## TMSDMA on the clean Cu(100) surface, 0.99 intact molecules per nm²
r²SCAN+rVV10 results
shortest bond from adsorbate N to surface Cu: 2.27 Å
largest change in Si–N bond distance upon adsorption: 0.069 Å
largest change in C–N bond distance upon adsorption: 0.027 Å

## cubic PtAl intermetallic (space group P213), isolated 1.13 nm thick (111) slab, 16 atomic layers thick, inequivalent surfaces, Pt termination on top, cleaved 0.87 Å above the next Al plane, current in the [1-21] direction at 300 K
PBEsol + non-self-consistent spin-orbit coupling on rescaled r²SCAN geometries results
remark: not checked against measurements
conductance per unit width in the ballistic limit (Fermi energy shifted by -0.2 eV): 3.17 G₀/nm
conductance per unit width in the ballistic limit (Fermi energy shifted by -0.1 eV): 2.87 G₀/nm
conductance per unit width in the ballistic limit (Fermi energy shifted by +0.1 eV): 3.64 G₀/nm
conductance per unit width in the ballistic limit (Fermi energy shifted by +0.2 eV): 3.21 G₀/nm

## CH3 adsorption on Si(100)-2×1 with a single H on each atom of every dimer, 0.85 intact molecules per nm²
r²SCAN+rVV10 results
remark: not checked against measurements; at best metastable, as a reacted form is lower in r2SCAN+rVV10; a bond of the surface opens
adsorption energy, negative when adsorption is favourable: -1.03 eV

## Al2O3 on the cation-terminated (001) face of In0.5Ga0.5As, mean line of the regular Al atoms inside the amorphous Al2O3 in a stack
HSE06 ΔSCF results
remark: one small model of the interface; the alloy is an ordered stand-in
Al 2p XPS binding energy from the valence-band edge of In0.5Ga0.5As, calibrated with one measured peak: 74.05 eV

## gas-phase dissociation MoCp2(NH2)⁺ → MoCp2⁺ + NH2
ωB97M-V//ωB97X-D3(BJ) results
remark: not checked against measurements
dissociation energy D_0: 3.01 eV

## (Ca, Ge)-codoped w-AlN with Ca on 8.33% and Ge on 8.33% of cation sites, zero pressure, one Al40Ca4Ge4N48 SQS
r2SCAN meta-GGA results
remark: the same calculation in r2SCAN+rVV10 missed its lab check
k_t²: 6.2 %

## the gas-phase dissociative electron attachment e⁻ + CF3CHFCHF2 → CF3CHFCHF + F⁻, parent molecule: 1,1,1,2,3,3-hexafluoropropane
CCSD(T)//ωB97X-D3(BJ) results
remark: not checked against measurements
thermochemical threshold at 0 K: 1.65 eV

## a-InGaZnO (In:Ga:Zn = 1:4:1), O atom (bonded to 2 In and 1 Ga; 2.62 Å from the defect) at an O vacancy holding one H (charge -1; as H on metal; the missing O was bonded to 1 In and 2 Ga; nearest metals Ga at 1.4 Å, In at 1.9 Å, Ga at 2.1 Å, In at 3.4 Å and Ga at 3.5 Å)
HSE06 on r²SCAN geometries results
remark: such values missed their lab check; a learned potential made the glass; metals trap two of the electrons, and in HSE06 such forms are almost never as stable as charge +1
C_Q(¹⁷O): 5.54 MHz